DFT results

## the reaction H2O* → OH* + H* on Ru(10-15) precovered with 13.3 O per nm², 1.35 nm² cell
optB88-vdW//rev-vdW-DF2 results
remark: not checked against measurements; the layer rearranges into a higher form than its reference, and a lower one may exist; the search may have missed a lower arrangement of the layer
ΔE of reaction with adsorbates at infinite separation: 1.08 eV

## La(iPrCp)3 adsorbed on bare Cu(111), coverage 0.67 per nm², intact
r2SCAN+rVV10 results
remark: this method missed its lab check
ΔE_ads (negative means binding): -1.95 eV

## Ba-alloyed SrTiO3 perovskite with 1 Ba on the Sr sublattice per 4 formula units, (110) film at -2% biaxial strain, space group Pmm2, pseudocubic axes a ≤ b, single domain at 0 K and fixed strain
r2SCAN+rVV10 with PBEsol's Born charges and ε∞ results
remark: this method missed its lab check; functionals disagree over twofold along one direction; functionals disagree on how polar it is; for one orientation of the dopants; the cell is polar, so this may be a frozen ferroelectric's response; its symmetry isn't settled; omits the quantum motion that keeps real SrTiO3 non-polar
Tr(ε_static)/3: 111
static dielectric constant ε_s normal to the film plane: 112
zero-frequency relative permittivity along a: 112
static ε_r along b: 112
static permittivity ε_c: 107

## one added water molecule (whole or as two hydroxyls) in amorphous In-Zn oxide (In:Zn = 1:1), at a site beside a void where it rests at charge 0 as two hydroxyls, with O bonded to In at 2.12 Å, Zn at 2.16 Å, Zn at 2.29 Å, and O bonded to Zn at 2.04 Å, In at 2.29 Å, In at 2.33 Å, Fermi level at the conduction band minimum, against water vapour
DD-PBE0 results
remark: a learned potential made the glass; not checked against measurements, and a related check on crystals missed; without dispersion; one site in one model; includes a lasting rearrangement of the glass
formation energy in charge state 0: -0.61 eV

## wurtzite AlN, magnesium incorporated on the aluminum sublattice neighboring a nitrogen vacancy, charge 0, atom: Mg with 3 N at 2.01 to 2.03 Å, part of the defect
r2SCAN ΔSCF results
remark: such values missed their lab check, which had only other elements; the frozen core may make Mg's shifts 10 to 20% too large
Mg 2p XPS chemical shift vs. Mg on the Al site (q = -1): 1.00 eV
initial-state Mg 2p binding-energy shift with respect to the Mg_Al defect with charge -1: 1.20 eV
final-state component of the Mg 2p CLS (vs. Mg_Al with q = -1): -0.20 eV

## a 2-atom Pt cluster on Ir(111), lowest heaped or upright form
r2SCAN+rVV10 results
shortest Pt-Pt distance in the cluster: 2.30 Å
shortest bond length to surface Ir: 2.53 Å
total Bader charge of the cluster: -0.23 e
Σm_Hirshfeld over the cluster atoms (spin only): 0.0 μB
adhesion energy from a single-point free-cluster reference at the supported geometry (positive if bound): 4.30 eV

## inward diffusion of F at the Rh(111) surface, 1.8 F atoms/nm², from its most stable site on the surface to that 2.15 to 4.3 Å deep
BEEF-vdW + harmonic transition-state theory on rescaled rev-vdW-DF2 geometries and vibrations results
remark: not checked against measurements; the saddle leads to a state with a displaced host atom
lg(k/s⁻¹) at 200 °C: -56.4
lg(k/s⁻¹) at 300 °C: -44.5
lg(k/s⁻¹) at 400 °C: -36.1

## vapor-phase conversion of HfCl4 and AlI3 into HfCl3I and AlClI2 by exchange of ligands
collision-limit rate theory on CCSD(T)//ωB97X-D3(BJ) results
remark: not checked against measurements; no saddle was found, and the real rate may be far lower
log10 of the upper-bound bimolecular rate constant in cm³/(molecule·s) at 100 °C (high-pressure limit): -9.9
log10 of the upper-bound bimolecular rate constant in cm³/(molecule·s) at 200 °C (high-pressure limit): -9.8
log10 of the upper-bound bimolecular rate constant in cm³/(molecule·s) at 300 °C (high-pressure limit): -9.8
log10 of the upper-bound bimolecular rate constant in cm³/(molecule·s) at 400 °C (high-pressure limit): -9.7

## low-density amorphous InGaZnO4 (4.75 g/cm³), O atom (bonded to 1 In, 1 Ga and 1 Zn; 2.32 Å from the defect) at interstitial H (charge -1; as a hydroxyl; nearest metals In at 2.5 Å, Zn at 2.5 Å, In at 2.8 Å, Ga at 2.9 Å and In at 3.0 Å)
DFT-r2SCAN results
remark: not checked against measurements; a learned potential made the glass; metals trap two of the electrons, and in HSE06 such forms are almost never as stable as charge +1; without the cell's charged background, about 0.2 eV higher per unit of positive charge; with the core hole its sign may differ
initial-state O 1s core-level shift (CLS) from the mean O binding energy in the defect-free film: 0.04 eV
O 1s binding energy shift in the initial-state approximation, relative to the same atom without the defect: -0.17 eV

## α-cristobalite-type SiO2(101) with a surface fluorine concentration of 4.9 × 10¹⁸ atoms m⁻², Hf atom (bonded to 4 Cl, and to F of the surface) of intact adsorbed HfCl4, adsorbate coverage of 0.61 per nm²
r2SCAN+rVV10 results
Hf-Cl bond length (min): 2.29 Å
maximum bond distance r_max(Hf–Cl): 2.33 Å
adsorbate–substrate bond distance d(Hf–F): 2.56 Å
vertical position with respect to the top non-H surface atom prior to adsorption: 2.2 Å

## gaseous SiH3(NHMe), name: (methylamino)silane
binary-encounter-Bethe (BEB) theory on Hartree-Fock orbitals with an ωB97M-V threshold results
remark: not checked against measurements
total electron impact ionisation cross-section at 70 eV: 9.40 Å²
total electron impact ionisation cross-section at 100 eV: 9.04 Å²
total electron impact ionisation cross-section at 200 eV: 7.03 Å²
total electron impact ionisation cross-section at 500 eV: 4.05 Å²
total electron impact ionisation cross-section at 1000 eV: 2.44 Å²

## gas-phase reaction SiH3Me + HF → SiH2MeF + H2
PBE0-D3(BJ) results
ΔH(298 K) of reaction: -113.2 kJ mol⁻¹
entropy of reaction at 298 K and 1 bar: -12 J/(mol K)

## electron-induced cleavage of a free AsH(SiH3) molecule into neutral AsH, the SiH3⁺ fragment ion and 2 outgoing electrons
r2SCAN-D4//ωB97X-D3(BJ) results
remark: not checked against measurements
thermochemical onset at 0 K: 10.87 eV

## wurtzite ZnO, nitrogen incorporated on the oxygen sublattice neighboring a zinc vacancy, charge 0, spin 1/2, about C1 symmetry, nucleus: N with 1 O at 1.37 Å and 2 Zn at 1.99 Å, part of the defect and with the most spin
DD-PBE0 on HSE06 geometries results
remark: this charge is never the stable one
a_iso(¹⁴N): 40.3 MHz
¹⁴N anisotropic hyperfine constant b (A∥ = a + 2b): 36.0 MHz
¹⁴N nuclear quadrupole coupling constant: -5.64 MHz
net spin within the atom's Voronoi cell: 0.704 electrons

## surface decomposition of AlBrI3* to AlBrI2* + I* on the Al termination of Al3Ta(110)
rev-vdW-DF2 results
remark: this method missed its lab check; a bond is so stretched that an adsorbate may be little more than its pieces; an earlier saddle may be higher
E_TS − E_IS, with the adsorbed reactant as initial state: 0.06 eV

## [Ta(C3H7NO2)(OH)5] in water, octahedral, singlet, ligand bound by 1 carboxyl O, protonated at amine N; ligand, in any protonation state: β-alaninate
B3LYP-D4/C-PCM with 12 explicit outer waters results
mean length of the Ta–O bonds to the ligand's carboxyl donors: 2.160 Å
mean Ta–O(hydroxido) bond length: 1.979 Å
number of hydrogen bonds donated to outer-sphere water molecules: 4
total number of HBs accepted from the outer solvating waters: 6

## TiN(111), with a full layer of NH in the places of the next N, reaction N-H* + MoCl5 → N-MoCl4* + HCl, 0.93 nm² cell, gas at 10 Pa
transition-state theory on r2SCAN+rVV10 results
remark: this method missed its lab check on sticking probabilities; a lower path may exist; crowded by its periodic images; the adsorbed molecule is an ion
Arrhenius activation energy at 250 °C, relative to the adsorbed state: 1.35 eV
log10 of the pre-exponential factor for the reaction from the adsorbed state in s⁻¹ at 250 °C: 11.8
log10(k/s⁻¹) from the adsorbed state at 250 °C: -1.2

## aqueous conversion of [MoO2F(OH)3]³⁻ (distorted octahedral, doublet) to [MoO3F(OH)]³⁻ (trigonal bipyramidal, doublet), mass-balanced with liquid-phase water
r2SCAN-D4/SMD//B3LYP-D4 with no outer waters results
remark: not checked against measurements
standard Gibbs energy change at 25 °C: 20.4 kJ mol⁻¹

## zincblende BN, nitrogen interstitial, -1 charge state, point group D2d
RPBE at r2SCAN's lattice results
d(N–N) at the defect: 1.314 Å

## TMA on the clean Pt(111) surface, molecular adsorption, coverage 0.94 nm⁻²
r2SCAN+rVV10 results
remark: at best metastable, as a reacted form is lower in r2SCAN+rVV10
q_ads (Bader, net): 0.45 e
work function change upon adsorption: -1.86 eV

## cubic GaSb, tin incorporated on the gallium sublattice, charge state +1
DFT-PBEsol results
Sn-Sb bond length (4 nearest Sb atoms): 2.81 Å

## Ag (Fm-3m), freestanding 3.08-nm-thick (100)-oriented thin film, 15 monolayers, 300 K, transport along [011], projected onto atomic spheres
DFT-r2SCAN results
proportion of the total ballistic conductance G_bal in atomic plane 7, counting from the top: 6.9 %
proportion of the total ballistic conductance G_bal in atomic plane 8, counting from the top: 6.9 %

## P substitution for W at the (112)[1-10] symmetric tilt GB in C11b-type WSi2, solute concentration at the boundary of 1 atom/0.82 nm²
DFT-r2SCAN results
remark: not checked against measurements
ΔW_sep per solute atom (Rice-Wang), solute at the most stable site of either fracture surface, negative for embrittlement: -2.07 eV
segregation-induced change in ideal work of fracture per unit area, solute at its most stable site on either fracture surface: -0.40 J m⁻²
ΔE_seg,surf vs substitutional site in bulk WSi2, most stable site on either fracture surface, negative if bound: -4.64 eV

## C2H6 adsorbed on bare Mo(110), coverage 0.89 per nm², intact
r2SCAN+rVV10 results
E_def(surface): 0.01 eV
energy cost of distorting the adsorbate from its free geometry to its adsorbed geometry: 0.02 eV
adsorbate-surface interaction energy E_int at the adsorbed geometry: -0.36 eV
E_ads,nl (nonlocal dispersion part of the adsorption energy): -0.23 eV